Simulation summary

Q: What does ωB97M-V//r2SCAN+rVV10 give for MeOH adsorbed on Si(100)-(2×1), with one F on each dimer atom (coverage 0.85 per nm², intact) (remark: not checked against measurements)?
A: The adsorbate binding energy E$_b$ (more negative = stronger binding) is -0.60 eV.

Task: estimate the RPBE//rev-vdW-DF2 result for an adlayer of atomic O on Cu(111) (0.9 nm² cell) (remark: the surface itself rearranges).
Answer: E$_f$ per adsorbate at 5.5 nm⁻² (average, referenced to O$_2$(g)) -1.24 eV and E$_f$ per adsorbate at 6.7 nm⁻² (average, referenced to O$_2$(g)) -1.22 eV

Q: What does HSE06 on r2SCAN geometries give for an In atom (bonded to 5 O; 3.97 Å from the defect) at interstitial H (charge -1; as H on metal; nearest metals Ga at 1.6 Å, Ga at 2.4 Å, Ga at 2.7 Å, Ga at 2.8 Å and Zn at 3.4 Å) in amorphous InGaZnO_x (In/Ga/Zn molar ratio 1/2/1) (remark: such values missed their lab check, which had only other elements; a learned potential made the glass; usually not the lowest form at this charge)?
A: The ¹¹⁵In quadrupolar coupling constant C_Q is -303 MHz.

Task: estimate the r2SCAN-D4//ωB97X-D3(BJ) result for the gas-phase dissociative electron attachment e⁻ + AlPhCl → AlCl⁻ + Ph (remark: not checked against measurements).
Answer: reaction threshold energy from thermochemistry at 0 K 1.67 eV